TaMoS4 in P-6m2, +2.4% biaxial strain in the (0001) plane
functional: GGA-PBE
density of states within about 0.2 eV of the Fermi level: 0.405 states/eV per atom

tetragonal PdNiGeSi in P4mm, tetragonal, (100) biaxial strain, ε_∥ = +1.6%, ε_⊥ = 0
functional: RPBE
density of states within about 0.2 eV of the Fermi level: 0.312 states/eV per atom

monoclinic IrPtSi2 in P21/m, monoclinic
functional: RPBE
density of states within about 0.2 eV of the Fermi level: 0.133 states/eV per atom

trigonal LiAgGa2Si2 in P-3m1, trigonal, pressurized to 6 GPa
functional: PBE+SOC
density of states within about 0.2 eV of the Fermi level: 0.229 states/eV per atom

GaPb in P63/mmc
functional: GGA-PBE
density of states within about 0.2 eV of the Fermi level: 0.416 states/eV per atom
mean Fermi velocity: 9.619 10⁵ m/s

trigonal BaSi2, pressurized to 2 GPa
functional: revPBE
density of states within about 0.2 eV of the Fermi level: 0.390 states/eV per atom

delta-WN in P-6m2, +1.2% biaxial strain in the (0001) plane
functional: optB88-vdW
density of states within about 0.2 eV of the Fermi level: 0.522 states/eV per atom
mean Fermi velocity: 6.873 10⁵ m/s
energy relative to the unstrained cell: 5.397 meV/atom
mean in-plane stress, positive in tension: 7.012 GPa

Cr2WMoN4 in Pmm2, +1.5% biaxial strain in the (001) plane, other dimensions held
functional: GGA-PBE
density of states within about 0.2 eV of the Fermi level: 0.549 states/eV per atom
spin polarisation near the Fermi level: 38.07 %
largest spin moment on one atom: 1.629 μB

Ta3Sn in Pm-3m
functional: GGA-PBE
density of states within about 0.2 eV of the Fermi level: 1.003 states/eV per atom

ReMoO6 in P4/mmm, at 7.5 GPa
functional: r²SCAN
density of states within about 0.2 eV of the Fermi level: 0.153 states/eV per atom

tetragonal NbRu, pressurized to 10 GPa
functional: vdW-DF-C09
remark: doubtful: the average over energy may be far from the value at the Fermi level itself, and can even change the other way
density of states within about 0.2 eV of the Fermi level: 1.121 states/eV per atom

Fe2PtNi in Cmmm
functional: GGA-PBE
density of states within about 0.2 eV of the Fermi level: 0.612 states/eV per atom
spin polarisation near the Fermi level: -39.88 %
largest spin moment on one atom: 2.727 μB

MnCoAgSn in F-43m, +1.6% uniaxial strain along [111]
functional: SCAN
density of states within about 0.2 eV of the Fermi level: 0.361 states/eV per atom
mean Fermi velocity: 6.475 10⁵ m/s
spin polarisation near the Fermi level: -36.58 %
largest spin moment on one atom: 4.020 μB

WReSe4, sheet, +1.2% biaxial strain in its plane
functional: DFT-LDA
density of states within about 0.2 eV of the Fermi level: 0.373 states/eV per atom

hexagonal YPtMg in P-62m, hexagonal
functional: LAK
density of states within about 0.2 eV of the Fermi level: 0.692 states/eV per atom

trigonal GaSi2 in P-3m1, trigonal
functional: DFT-LDA
remark: doubtful
density of states within about 0.2 eV of the Fermi level: 0.379 states/eV per atom